GFN1-xTB (tight binding) run on Ga4BP5 (#119) finished: volume = 20.3 Å³/atom
r2SCAN+D3(BJ) run on ordered GaSe0.5S0.5 (#160) finished: calculated energy gap = 1.67 eV